{"formula": "ScHf2NiCu2Al3", "sg": "Amm2", "xc": "DFT (r2SCAN)", "elastic constant (C44) [GPa]": 68.7, "elastic constant (C55) [GPa]": 108, "elastic constant (C66) [GPa]": 104}
{"formula": "Al₁₅HfTb₄", "sg": "R3̄m, No. 166", "xc": "DFT (r2SCAN)", "elastic constant (C11) [GPa]": 164, "elastic constant (C12) [GPa]": 37.1, "elastic constant (C13) [GPa]": 51.6, "elastic constant (C33) [GPa]": 176, "elastic constant (C44) [GPa]": 77.3, "elastic constant (C14) [GPa]": -0.4}
{"formula": "Ag₇Ga₃", "sg": "C2/m, No. 12", "xc": "DFT (r2SCAN)", "elastic constant (C46) [GPa]": 0.1}
{"formula": "Ba₂Cu₅Si₄", "sg": "C2/m, No. 12", "xc": "DFT (r2SCAN)", "remark": "elastically unstable", "elastic constant (C44) [GPa]": -0.7, "elastic constant (C55) [GPa]": 51.3, "elastic constant (C66) [GPa]": 39.6, "elastic constant (C15) [GPa]": -16.8, "elastic constant (C25) [GPa]": 4.4, "elastic constant (C35) [GPa]": 7.5}
{"formula": "BaCa₆Mg₆", "sg": "Immm, No. 71", "xc": "DFT (r2SCAN)", "elastic constant (C44) [GPa]": 9.0, "elastic constant (C55) [GPa]": 8.5, "elastic constant (C66) [GPa]": 13.1}
{"formula": "Ir₃Ru₃W₂", "sg": "Pm, No. 6", "xc": "DFT (r2SCAN)", "elastic constant (C46) [GPa]": -0.3}
{"formula": "CrCo6Ga5", "sg": "Cmmm", "xc": "DFT (r2SCAN)", "elastic constant (C44) [GPa]": 122, "elastic constant (C55) [GPa]": 130, "elastic constant (C66) [GPa]": 46.2}
{"formula": "B₆MgTa₂", "sg": "P6/mmm, No. 191", "xc": "DFT (r2SCAN)", "elastic constant (C11) [GPa]": 634, "elastic constant (C12) [GPa]": 84.9, "elastic constant (C13) [GPa]": 121, "elastic constant (C33) [GPa]": 473, "elastic constant (C44) [GPa]": 238}
{"formula": "Ag₂BaS₃SeSi", "sg": "P1, No. 1", "xc": "DFT (r2SCAN)", "elastic constant (C44) [GPa]": 18.5, "elastic constant (C55) [GPa]": 17.3, "elastic constant (C66) [GPa]": 20.0, "elastic constant (C14) [GPa]": -5.5, "elastic constant (C15) [GPa]": 7.7, "elastic constant (C16) [GPa]": -7.7}
{"formula": "CaMgAu", "sg": "P-62m", "xc": "DFT (r2SCAN)", "elastic constant (C11) [GPa]": 79.3, "elastic constant (C12) [GPa]": 36.8, "elastic constant (C13) [GPa]": 44.4, "elastic constant (C33) [GPa]": 76.2, "elastic constant (C44) [GPa]": 28.9}
{"formula": "ordered CaTe₀.₇₅Se₀.₂₅", "sg": "Cmmm, No. 65", "xc": "r2SCAN+rVV10", "elastic constant (C11) [GPa]": 81.3, "elastic constant (C12) [GPa]": 15.3, "elastic constant (C13) [GPa]": 35.6, "elastic constant (C22) [GPa]": 102, "elastic constant (C23) [GPa]": 15.6, "elastic constant (C33) [GPa]": 80.7}
{"formula": "PdPtRuTa", "sg": "Pmmm, No. 47", "xc": "DFT (r2SCAN)", "elastic constant (C44) [GPa]": 167, "elastic constant (C55) [GPa]": 171, "elastic constant (C66) [GPa]": 175}
{"formula": "Ca₂CuGa₄Zn₃", "sg": "P4̄m2, No. 115", "xc": "DFT (r2SCAN)", "elastic constant (C11) [GPa]": 113, "elastic constant (C12) [GPa]": 24.9, "elastic constant (C13) [GPa]": 57.1, "elastic constant (C33) [GPa]": 103, "elastic constant (C44) [GPa]": 31.3, "elastic constant (C66) [GPa]": 30.8}
{"formula": "In2SiTe", "sg": "I-42d", "xc": "r2SCAN+rVV10", "elastic constant (C11) [GPa]": 66.9, "elastic constant (C12) [GPa]": 39.3, "elastic constant (C13) [GPa]": 38.2, "elastic constant (C33) [GPa]": 70.0, "elastic constant (C44) [GPa]": 29.1, "elastic constant (C66) [GPa]": 29.6}
{"formula": "C₂GeS₃Y₆", "sg": "C2/m, No. 12", "xc": "DFT (r2SCAN)", "elastic constant (C11) [GPa]": 187, "elastic constant (C12) [GPa]": 36.1, "elastic constant (C13) [GPa]": 49.1, "elastic constant (C22) [GPa]": 177, "elastic constant (C23) [GPa]": 71.2, "elastic constant (C33) [GPa]": 171}
{"formula": "Rb2Sb4S7", "sg": "P21/c", "xc": "r2SCAN+rVV10", "elastic constant (C11) [GPa]": 34.0, "elastic constant (C12) [GPa]": 11.2, "elastic constant (C13) [GPa]": 13.4, "elastic constant (C22) [GPa]": 58.7, "elastic constant (C23) [GPa]": 15.0, "elastic constant (C33) [GPa]": 31.2}